Calculated properties

monoclinic hafnium(IV) oxide (P2_1/c, No. 14), Os incorporated on the Hf sublattice, net spin 0 μB at charge -2 and 1 μB at charge -3
functional: DD-r2SCAN
remark: a lower electronic state was found; one charge is never the lowest (negative U); the host also self-traps holes; such values missed their lab check
vertical PL energy, valence band hole captured by the defect at q = -3: 3.18 eV

InGaZnO4 (P2/m), interstitial N, with its cations ordered, net spin 2 μB at charge +1 and 1 μB at charge 0, in a metastable form at charge +1
functional: DD-r2SCAN
remark: one charge is never the lowest (negative U); such values missed their lab check
vertical luminescence energy for conduction-band electron capture, initial defect charge +1: 0.11 eV
vertical optical ionization energy, electron to the conduction band, initial charge state 0: 3.01 eV
vertical PL energy, valence band hole captured by the defect at q = 0: 1.07 eV
vertical valence-band-to-defect transition energy, initial charge +1: 3.97 eV

β-trisilicon tetranitride, Re incorporated on the Si sublattice, net spin 1 μB at charge -2 and 0 μB at charge -3
functional: DFT-HSE06
remark: one charge is never the lowest (negative U); such energies were too low in their lab check
vertical luminescence energy for conduction-band electron capture, initial defect charge -2: 1.21 eV
vertical optical ionization energy, electron to the conduction band, initial charge state -3: 3.02 eV
vertical PL energy, valence band hole captured by the defect at q = -3: 2.75 eV
vertical valence-band-to-defect transition energy, initial charge -2: 4.56 eV

wurtzite gallium mononitride (P6_3mc, No. 186), Ga on the N site, net spin 2 μB at charge +2 and 3 μB at charge +1
functional: DD-r2SCAN
remark: such values missed their lab check
vertical luminescence energy for conduction-band electron capture, initial defect charge +2: 1.56 eV
vertical optical ionization energy, electron to the conduction band, initial charge state +1: 2.98 eV
vertical PL energy, valence band hole captured by the defect at q = +1: 0.71 eV
vertical valence-band-to-defect transition energy, initial charge +2: 2.13 eV

diamond cubic elemental silicon (Fd-3m, No. 227), vacancy adjacent to a substitutional Te dopant, net spin 1 μB at charge +1 and 2 μB at charge 0
functional: DD-r2SCAN
remark: the spin is unsure; such values missed their lab check
vertical luminescence energy for conduction-band electron capture, initial defect charge +1: 0.47 eV
vertical optical ionization energy, electron to the conduction band, initial charge state 0: 0.85 eV
vertical PL energy, valence band hole captured by the defect at q = 0: 0.30 eV
vertical valence-band-to-defect transition energy, initial charge +1: 0.68 eV

4H-carborundum (P6_3mc, No. 186), C vacancy adjacent to Mg incorporated on the Si sublattice, on the hexagonal site of C and the quasi-cubic site of Si, net spin 0 μB at charge 0 and 1 μB at charge -1
functional: HISS
remark: such values missed their lab check
vertical luminescence energy for conduction-band electron capture, initial defect charge 0: 0.61 eV
vertical optical ionization energy, electron to the conduction band, initial charge state -1: 1.64 eV
vertical PL energy, valence band hole captured by the defect at q = -1: 2.04 eV
vertical valence-band-to-defect transition energy, initial charge 0: 3.07 eV

α-quartz SiO2 (P3221), As on Si's site next to a vacancy of O, net spin 1 μB at charge +2 and 0 μB at charge +1, in a metastable form at charge +1
functional: HISS
remark: it has rearranged away from the named sites; an unsure charge correction; such values missed their lab check
vertical luminescence energy for conduction-band electron capture, initial defect charge +2: 5.83 eV
vertical optical ionization energy, electron to the conduction band, initial charge state +1: 8.61 eV
vertical PL energy, valence band hole captured by the defect at q = +1: 0.36 eV
vertical valence-band-to-defect transition energy, initial charge +2: 3.14 eV